According to r2SCAN molecular dynamics, the recoil ejection of HfF from the surface of fluorinated m-HfO₂(001) with 7.6 bridging F nm⁻², plus 0.9 nm⁻² O → 2 F replacements (single trajectory, 16.03 eV kick to the whole HfF group along the outward normal (3 Hf-O and 3 Hf-F surface bonds, Hf 1.70 Å below the topmost atom), 1.06 nm² surface cell at 0 K) (remark: may be off, as the trajectory didn't conserve energy well) has an increase in potential energy at t = 341.86 fs of 10.29 eV and an increase in potential energy at t = 380.86 fs of 10.12 eV.
According to HSE06-D3(BJ)//r2SCAN+rVV10 with a ωB97M-V cluster correction, the reaction O-AlEt2* + H2 → O-AlHEt* + C2H6 (co-reactant's ligand exchange; following O-H* + AlEt3 → O-AlEt2* + C2H6; the grafted Al is bonded to one O and one OH of the surface) on α-cristobalite SiO₂(101) with a single-silanol density of 4.9 nm⁻² (simulation box cross-sectional area: 1.63 nm2) (remark: r2SCAN+rVV10 missed its lab check on barriers; includes a rearrangement after desorption) has an effective activation barrier E_eff (maximum height of any state above any preceding state, desorption included) of 1.79 eV.